formula & system & theory & remark & result \\
\hline
gaseous Ni(CO)(N2) & name: carbonyl(dinitrogen)nickel & ωB97M-V//ωB97X-D3(BJ) & - & N 2p share of the extra electron's orbital in the relaxed anion 56 %; C 2p share of the extra electron's orbital in the relaxed anion 23 %; O 2p share of the extra electron's orbital in the relaxed anion 8 %; share of the extra electron's orbital in the relaxed anion that lies outside the free atoms' occupied shells 14 %; root-mean-square radius of the extra electron's orbital in the relaxed anion 2.4 Å \\
gaseous H2CN & name: methaniminyl radical & ωB97M-V//ωB97X-D3(BJ) & - & N 2p share of the extra electron's orbital in the relaxed anion 76 %; H 1s share of the extra electron's orbital in the relaxed anion 21 %; root-mean-square radius of the extra electron's orbital in the relaxed anion 1.5 Å \\
gaseous NBr3 & name: nitrogen tribromide & ωB97M-V//ωB97X-D3(BJ) & - & N 2p share of the extra electron's orbital in the relaxed anion 69 %; Br 4p share of the extra electron's orbital in the relaxed anion 29 %; root-mean-square radius of the extra electron's orbital in the relaxed anion 1.6 Å \\
gaseous SnCl(NMe2)2 & name: chlorobis(dimethylamido)tin & ωB97M-V//ωB97X-D3(BJ) & - & N 2p share of the extra electron's orbital in the relaxed anion 65 %; H 1s share of the extra electron's orbital in the relaxed anion 16 %; Sn 5s share of the extra electron's orbital in the relaxed anion 7 %; Sn 5p share of the extra electron's orbital in the relaxed anion 5 %; root-mean-square radius of the extra electron's orbital in the relaxed anion 2.0 Å \\
gaseous iPr-amd & name: the neutral radical of the N,N'-diisopropylacetamidinato ligand & ωB97M-V//ωB97X-D3(BJ) & - & N 2p share of the extra electron's orbital in the relaxed anion 88 %; C 2p share of the extra electron's orbital in the relaxed anion 6 %; root-mean-square radius of the extra electron's orbital in the relaxed anion 1.8 Å \\
gaseous Mo(MeCp)(CO)2(NO) & name: dicarbonyl(methylcyclopentadienyl)(nitrosyl)molybdenum & ωB97M-V//ωB97X-D3(BJ) & - & N 2p share of the extra electron's orbital in the relaxed anion 38 %; O 2p share of the extra electron's orbital in the relaxed anion 29 %; Mo 4d share of the extra electron's orbital in the relaxed anion 14 %; C 2p share of the extra electron's orbital in the relaxed anion 14 %; root-mean-square radius of the extra electron's orbital in the relaxed anion 2.0 Å \\
gaseous Ge(NMe2)3 & name: tris(dimethylamido)germanium & ωB97M-V//ωB97X-D3(BJ) & - & N 2p share of the extra electron's orbital in the relaxed anion 36 %; Ge 4p share of the extra electron's orbital in the relaxed anion 32 %; Ge 4s share of the extra electron's orbital in the relaxed anion 16 %; H 1s share of the extra electron's orbital in the relaxed anion 8 %; root-mean-square radius of the extra electron's orbital in the relaxed anion 2.1 Å \\
gaseous GaMe3(NCMe) & name: (acetonitrile)trimethylgallium & ωB97M-V//ωB97X-D3(BJ) & - & N 2p share of the extra electron's orbital in the relaxed anion 36 %; C 2p share of the extra electron's orbital in the relaxed anion 36 %; C 2s share of the extra electron's orbital in the relaxed anion 12 %; H 1s share of the extra electron's orbital in the relaxed anion 5 %; share of the extra electron's orbital in the relaxed anion that lies outside the free atoms' occupied shells 10 %; root-mean-square radius of the extra electron's orbital in the relaxed anion 1.9 Å \\
gaseous N(OH) & name: hydroxonitrogen & ωB97M-V//ωB97X-D3(BJ) & more diffuse functions might bind the anion more; the ion is at best metastable & N 2p share of the extra electron's orbital in the relaxed anion 90 %; share of the extra electron's orbital in the relaxed anion that lies outside the free atoms' occupied shells 4 %; root-mean-square radius of the extra electron's orbital in the relaxed anion 1.3 Å \\
gaseous Sn(NHMe)4 & name: tetrakis(methylamido)tin & ωB97M-V//ωB97X-D3(BJ) & - & N 2p share of the extra electron's orbital in the relaxed anion 34 %; Sn 5p share of the extra electron's orbital in the relaxed anion 30 %; Sn 5s share of the extra electron's orbital in the relaxed anion 20 %; share of the extra electron's orbital in the relaxed anion that lies outside the free atoms' occupied shells 5 %; root-mean-square radius of the extra electron's orbital in the relaxed anion 2.2 Å \\
gaseous NtBu & name: tert-butylnitrene & ωB97M-V//ωB97X-D3(BJ) & - & N 2p share of the extra electron's orbital in the relaxed anion 83 %; C 2p share of the extra electron's orbital in the relaxed anion 7 %; root-mean-square radius of the extra electron's orbital in the relaxed anion 1.6 Å \\
gaseous tBu-dad & name: 1,4-di-tert-butyl-1,4-diazabutadiene & ωB97M-V//ωB97X-D3(BJ) & - & N 2p share of the extra electron's orbital in the relaxed anion 56 %; C 2p share of the extra electron's orbital in the relaxed anion 40 %; root-mean-square radius of the extra electron's orbital in the relaxed anion 2.1 Å \\